{"compound": "V_O–H complex near the a-Al2O3/a-SiO2 interface", "system": "1.2 Å into the amorphous Al2O3 from interface 1", "method": "HISS", "remark": "one site in one model; a metastable level in HSE06; the passivant doesn't stay bonded at the defect; its depth differs with its charge; the same calculation in HSE06 missed its lab check", "transition level above valence band of amorphous Al2O3 (+2/+1) [eV]": 1.28}